DFT results

formula; space group; case; theory; remark; net moment [μB/atom]
MnZnTe2; R3m; (11-20) surface, 4.3 Å film; PBE; not the ground state; 1.2
B2 AlFe(1 1 0) slab; -; 10.1 Å film; PBEsol; -; 0.6
MnSe (manganese selenide); Fm-3m; (0 0 1) surface plane, 12.8 Å film; LDA; -; 2.0
CrGaS2Br2; Pmm2; freestanding sheet, 1 layer; PBEsol; -; 0.5